Q: What does DFT-LDA give for NdPt3 (space group #221)?
A: The density of states within about 0.2 eV of the Fermi level is 4.078 states/eV per atom, the mean Fermi velocity is 0.675 10⁵ m/s, the spin polarisation near the Fermi level is 90.33 % and the largest spin moment on one atom is 2.838 μB.

Q: What does GGA-PBE give for PdNiB (100) (space group #31) (4.6 Å thick layer)?
A: The density of states within about 0.2 eV of the Fermi level is 0.585 states/eV per atom.